Compound  Symmetry  System  Functional  Remark  Result
gaseous Si(CH2tBu)F3⁺  -  doublet, in loosely held pieces, cation of: trifluoro(neopentyl)silane  ωB97X-D3(BJ)  -  zero-point energy 4.127 eV
TaC  Fm-3m  O trapped at a vacancy of C, O next to 6 Ta  r²SCAN+rVV10 on rescaled r²SCAN geometries  not checked against measurements  binding energy of interstitial O to the vacancy (positive if they attract, without zero-point energy) 5.06 eV; binding energy of interstitial O to the vacancy (positive if they attract, with zero-point energy from r2SCAN) 5.13 eV
the gas-phase dissociation Ru(OAc) → Ru + OAc  -  -  r²SCAN-D4//ωB97X-D3(BJ)  not checked against measurements; an atom's spin-orbit lowering may be too small  bond dissociation energy at 0 K 3.33 eV
the second transition state in the aqueous cleavage of the Ga-As bond of Ga(OH)2(H2O)-AsH2 (a cluster model of GaAs) by OH⁻  -  2 further explicit waters, etchant at 1 mol/L, hydrolysis; at this point: H transfer  ωB97M-V/SMD//B3LYP-D4  -  Ga-As Wiberg bond order (bond to the leaving group) 0.03; intrinsic atomic orbital charge on the central Ga 1.34 e; intrinsic atomic orbital charge on the leaving As -0.44 e
isolated neutral Nb–Rh atom pair  -  spin treatment: unrestricted, state: lowest found  scalar-relativistic r²SCAN  -  expectation value of S² (0.3 Å apart) 2.01; expectation value of S² (0.35 Å apart) 2.01; expectation value of S² (0.4 Å apart) 2.18; expectation value of S² (0.45 Å apart) 1.00; expectation value of S² (0.5 Å apart) 6.01; expectation value of S² (0.6 Å apart) 6.01
reaction Ru(EtCp)(dmpd)* + O* → Ru(CH3C(CH)CHC(CH2)CH3)(EtCp)* + OH* on Ru(0001)  -  dmpd: 2,4-dimethylpentadienyl  optB88-vdW//rev-vdW-DF2  the same calculation in rev-vdW-DF2 missed its lab check; an adsorbed state has a lower form, perhaps behind a barrier  activation barrier from the separately adsorbed reactants 1.10 eV
clean, 2×1-reconstructed (001) face of silicon  -  band of the rock of SiH2 bonded to C and Ge (mixed with the rock of CH3 bonded to Si; one mode per cell) at the reacting site after the step SiH3CH3(g) → SiH2CH3* + H* (at neighbouring atoms of two dimers in one row (bare Ge and bare Ge)), A_cell = 2.4 nm²  r²SCAN+rVV10  not checked against measurements; this method's intensities are noisy on Si and Ge, and weak ones by twofold or more; the product may have lower forms  infrared intensity (per cell, field normal to the surface) 0.5 km/mol
Li2AgSn  #216  -  TASK  not checked against measurements  Fermi surface area summed over both spins 25.1 Å⁻²; mean Fermi velocity 11.2 ×10⁵ m/s; density of states at the Fermi level 0.250 states/(eV atom)
an isolated pair of neutral Be and Lu atoms  -  lowest electronic state found, classical scattering by the repulsive part of the potential, by centre-of-mass energy  scalar-relativistic ωB97M-V  not checked against measurements  momentum-transfer cross section (at 100 eV) 2.39 Å²; momentum-transfer cross section (at 300 eV) 1.31 Å²; momentum-transfer cross section (at 1000 eV) 0.605 Å²; momentum-transfer cross section (at 3000 eV) 0.267 Å²
rutile stannic oxide  -  Si replacing Sn, with 1 × 10²⁰ cm⁻³ of charge-neutral defects  HSE06 (partly with r²SCAN force constants) + T-matrix and Boltzmann transport  the same calculation in r2SCAN missed its lab check  mean phonon-defect scattering rate from the force-constant change alone (1.5 THz) 0.39 ns⁻¹; mean phonon-defect scattering rate from the force-constant change alone (2 THz) 1.2 ns⁻¹; mean phonon-defect scattering rate from the force-constant change alone (3 THz) 11 ns⁻¹; mean phonon-defect scattering rate from the force-constant change alone (4 THz) 44 ns⁻¹; mean phonon-defect scattering rate from the force-constant change alone (6 THz) 56 ns⁻¹; mean phonon-defect scattering rate from the force-constant change alone (8 THz) 96 ns⁻¹
Zr on W's site beside O on Se's site in free-standing monolayer 2H-WSe2  -  -  HSE  not checked against measurements  formation energy when neutral (from hcp Zr, O2 gas, bcc W and solid Se) -2.86 eV
wurtzite-type GaN with zinc substituted on 8.33% and titanium on 8.33% of the cation sites  -  (0001) film, biaxial strain ε = 0%, one Ga40Zn4Ti4N48 quasirandom cell, no domain walls  DFT-LDA  not checked against measurements  piezoelectric constant e33 0.95 C/m²; piezoelectric constant e31 -0.46 C/m²; piezoelectric constant e15 -0.27 C/m²; piezoelectric constant e31,f of a clamped film -0.75 C/m²
reaction of an adsorbed hydrogen atom with TiBr2* to produce surface-bound TiBr and HBr species on the Si-terminated C49-TiSi2(021) facet (unit cell with a < c < b)  -  -  optB88-vdW//rev-vdW-DF2  the same calculation in rev-vdW-DF2 missed its lab check  activation barrier from the separately adsorbed reactants 1.52 eV
CHCHC on Ir(111)  -  -  rev-vdW-DF2  -  shortest bond from adsorbate C to surface Ir 1.98 Å; C-C bond length within the adsorbate 1.44 Å; longest C-H bond length within the adsorbate 1.10 Å
gas-phase dissociative ionization e⁻ + InH2(iPr) → InH2⁺ + iPr + 2 e⁻  -  -  r²SCAN-D4//ωB97X-D3(BJ)  not checked against measurements  thermochemical threshold energy at 0 K 8.78 eV
Er-substituted wurtzite AlN (4.17% cation-site substitution)  -  zero pressure, one Al46Er2N48 SQS  r²SCAN+rVV10  this method missed its lab check  electromechanical coupling kt² 7.6 %
rutile TiO2 with 2 Sc_Ti and 2 H_i per 8-f.u. cell  -  lowest in energy of the arrangements tried, cell shape and volume relaxed, space group P1  r²SCAN+rVV10  not checked against measurements  mean bond length of Sc 2.084 Å; shortest bond of Sc 2.040 Å; effective coordination number of Sc 5.9; largest displacement of Sc from its ideal site 0.05 Å; mean bond length of Ti 1.938 Å; shortest bond of Ti 1.819 Å
interstitial H near the interface of SiO2 on the polar faces of 4H-SiC  -  1.2 Å into the amorphous SiO2 from interface 1, the Si face, (0001), of 4H-SiC against SiO2, bonded to 1 C at charge +2, bonded to 1 Si at charge -1  r²SCAN  one site in one model; includes a wider rearrangement of the stack; the same calculation in HSE06 missed its lab check  effective correlation energy U (charge +1) 1.84 eV; effective correlation energy U (charge 0) 1.15 eV
gas-phase reaction SbH2(NEt2) → SbH2(NHEt) + C2H4  -  -  PBE0-D3(BJ)  not checked against measurements  reaction enthalpy at 298 K 84.7 kJ/mol; reaction entropy at 298 K and 1 bar 165 J/(mol K)
gas-phase dissociative electron attachment e⁻ + B(vinyl) → B + C2H3⁻  -  -  CCSD(T)//ωB97X-D3(BJ)  not checked against measurements  thermochemical threshold energy at 0 K 3.55 eV
reactant complex of the gas-phase reaction Si(CH3)2(N(CH3)2)2 + C6H5OH → Si(CH3)2(OC6H5)(N(CH3)2) + HN(CH3)2  -  singlet; second reactant: a molecular model of a phenolic hydroxyl; surface modeled: an oxidised carbon mask, or a resist  ωB97X-D3(BJ)  -  Si-N distance (bond that the reaction breaks) 1.77 Å; Si-N Mayer bond order (bond that the reaction breaks) 0.92; H-O distance (bond that the reaction breaks) 0.99 Å; H-O Mayer bond order (bond that the reaction breaks) 0.90; Si-O distance (bond that the reaction forms) 3.58 Å; Si-O Mayer bond order (bond that the reaction forms) 0.04
free-standing (-101) slab of monoclinic (P21/c) ZrO2 with 8 cation layers  -  H2O coverage of 2 per 35 Å² on each side  one-shot HSE06 on r²SCAN+rVV10 orbitals and geometries  not checked against measurements; sensitive to the arrangement of H  change in ionisation energy from the bare film (from the bulk band edge, mean of both faces) -0.09 eV
beta-Si3N4  P63/m  Al on Si's site, net spin 1 μB at charge 0 and 0 μB at charge -1  DD-r²SCAN  -  mass-weighted displacement ΔQ between the charge states (0/-1) 1.16 amu^½ Å; largest displacement of an atom between the charge states (0/-1) 0.10 Å
gas-phase reaction InI3 + H2S → InI2(SH) + HI  -  -  transition-state theory on r²SCAN-D4//PBE0-D3(BJ)  not checked against measurements; the saddle lies below the separated products; the barrier from the reactants' complex may be much higher  log10 of the rate per molecule in s⁻¹ under 100 Pa of the co-reactant (200 °C) 0.0; log10 of the rate per molecule in s⁻¹ under 100 Pa of the co-reactant (300 °C) 0.5; log10 of the rate per molecule in s⁻¹ under 100 Pa of the co-reactant (400 °C) 0.9
t-phase ZrO2 (space group P42/nmc) with 12.5 cation% Lu and 12.5 cation% Ta  -  zero pressure, one Zr24Lu4Ta4O64 SQS  DFT-LDA  not checked against measurements  mean optical permittivity 5.51
bare monoclinic HfO2(001)  -  ordered monolayer of the amine C8H19N (R-NH2 → RNH2*, R = octyl)  optB88-vdW on rev-vdW-DF2 geometries  not checked against measurements; a small difference, which magnifies errors; at one density or more, includes a rearrangement of the surface  reaction energy per added molecule (on going from 2.53 to 3.79 per nm², negative if favourable) -2.2 eV
wurtzite-type AlN with magnesium substituted on 25% and titanium on 25% of the cation sites  -  zero pressure, one Al24Mg12Ti12N48 SQS  GGA-PBEsol  the same calculation in HSE06 missed its lab check  calculated band gap (counting any defect levels) 1.43 eV
isolated neutral Sc–Zn atom pair  -  stationary Sc atom bombarded by Zn at the stated lab energy, classical treatment, repulsive wall only, lowest state found  scalar-relativistic r²SCAN  not checked against measurements  nuclear stopping cross section (at 245 eV) 408 eV Å²; nuclear stopping cross section (at 736 eV) 717 eV Å²; nuclear stopping cross section (at 2454 eV) 1240 eV Å²; nuclear stopping cross section (at 7363 eV) 1890 eV Å²
IGZO  #10  Ga–N complex (Ga_Zn–N_O), Ga and Zn arranged in rows, defect charge +1, total spin 1/2, O position surrounded by 2 Ga and 2 Zn at an average distance of 2.03 Å, approximate point group Cs  PBEsol on HSE06 geometries  -  net spin on all the Ga atoms -0.01 electrons; net spin on all the In atoms 0.00 electrons; net spin on all the N atoms 0.73 electrons; net spin on all the O atoms 0.25 electrons; net spin on all the Zn atoms 0.04 electrons
+2 charged peroxide defect (self-trapped holes) in amorphous indium gallium zinc oxide (In:Ga:Zn = 1:1:2)  -  on atoms within a few Å of an O site at the top of the valence band, originally bonded to Ga at 1.82 Å, Zn at 1.90 Å, Zn at 2.03 Å, Zn at 2.22 Å, Fermi level at the conduction band minimum, against the perfect film  HSE06 (relaxed in HSE06)  a learned potential made the glass; not checked against measurements, and a related check on crystals missed; one site in one model  formation energy (charge +2) 3.59 eV
bare W(110) surface  -  reaction [S]* + HfCp(NMe2)3 → NMe2* + [S]Hf(C5H5)(NMe2)2* (HfCp(NMe2)3 = (cyclopentadienyl)tris(dimethylamido)hafnium) at a full inhibitor layer of benzenethiol (bound by PhSH → C6H5* + S* + ½ H2; 2.0 per nm²), slab cell with a surface area of 1.48 nm²  r²SCAN+rVV10  not checked against measurements  reaction energy (from the separated reactants to the adsorbed products) -0.22 eV; reaction energy (from the separated reactants to the separated products) 3.25 eV
amorphous SiO2 with 4.1 OH per nm²  -  MoCl5 adsorbed on a full inhibitor layer of (3-aminopropyl)triethoxysilane (bound by APTES + H* → SiC7H18NO2* + C2H6O; 1.4 per nm²), 1.45 nm² cell, gas at 10 Pa  transition-state theory on optB88-vdW//r²SCAN+rVV10  not checked against measurements; one patch of a glass that a learned potential made; the slab has a lower form; with estimated vibrations  log10 of the equilibrium fractional coverage by the intact molecule, ignoring reactions (400 °C) -7.0